compound & symmetry & system & functional & remark & result \\
\hline
sapphire (Al₂O₃) & - & pair made of a carbon dopant on an aluminum site and a lanthanum dopant on an aluminum site, minimum-energy configuration at every charge state & DD-r2SCAN & its two charges lie on unlike sites or axes; not checked against measurements & transition level above valence band (+1/0) 5.40 eV; pressure coefficient of the transition level's height above the valence band (+1/0) 0 meV/GPa; pressure coefficient of the transition level's depth below the conduction band (+1/0) 50 meV/GPa \\
cubic CaF₂ & - & pair made of an yttrium dopant on a calcium site and a missing calcium atom, minimum-energy configuration at every charge state & HSE06 & not checked against measurements & change in formation energy at a hydrostatic volume change of -1.5% (charge -1, Fermi level at the valence band top) 82 meV; change in formation energy at a hydrostatic volume change of +1.5% (charge -1, Fermi level at the valence band top) -88 meV; change in formation energy at -2% biaxial strain in the (001) plane in the most favourable orientation (charge -1, Fermi level at the valence band top) 70 meV; change in formation energy at +2% biaxial strain in the (001) plane in the most favourable orientation (charge -1, Fermi level at the valence band top) -327 meV; change in formation energy at -1% strain under uniaxial stress along [110] in the most favourable orientation (charge -1, Fermi level at the valence band top) 10 meV; change in formation energy at +1% strain under uniaxial stress along [110] in the most favourable orientation (charge -1, Fermi level at the valence band top) -44 meV \\
α-quartz SiO₂ & P3₂21 & pair made of a sulfur dopant on an oxygen site and a zirconium dopant on a silicon site, charge -1, spin 1/2, about C1 symmetry, nucleus: Zr with 3 O at 1.97 to 2.00 Å and 1 S at 2.47 Å, part of the defect and with the most spin & DD-PBE0 on HSE06 geometries & hardly checked against measurements for such a metal; the orbital term is left out, and may be large; the isotropic part lacks core polarization & axial ⁹¹Zr hyperfine coupling b (A∥ = a + 2b) -10.2 MHz \\
*Rh(CH₂CHCH₂)(CO)₂ + *H → *Rh(CO)₂ + *CH₃CHCH₂ on Rh(100) & - & - & rev-vdW-DF2 & this method missed its lab check; the saddle is only one stage's, and another may be higher; DFT didn't follow the whole path & activation barrier from the separately adsorbed reactants 0.79 eV \\